Calculated properties

Calculations on ScReAs₃ [P2₁/m] (treated as non-magnetic) with r2SCAN+rVV10 yield a mass density of 8.44 g cm⁻³, a cohesive energy Ec of 4.82 eV per atom and a DOS at EF of 0.361 per eV per atom. With r2SCAN+rVV10, we obtain for AgInZrTe4 [C2/m] a mass density of 6.24 g cm⁻³, a decomposition energy (negative if stable) of 70 meV per atom and a cohesive energy Ec of 3.69 eV per atom. With DFT-r2SCAN, we obtain for Mg3IrO5 [C2/m] (no spin) a mass density of 6.18 g cm⁻³ and a cohesive energy Ec of 5.13 eV per atom. Calculations on Ti2SiO6 [I-4] with DFT-r2SCAN yield a mass density of 3.17 g cm⁻³, a decomposition energy (negative if stable) of 33 meV per atom and a cohesive energy Ec of 6.65 eV per atom.